Calculated properties

Calculations on 2H-SiC (P63mc) with GFN1-xTB (tight binding) (remark: doubtful: it includes the strain energy of another functional's geometry) yield an energy relative to the R3m phase of 33.18 meV/atom.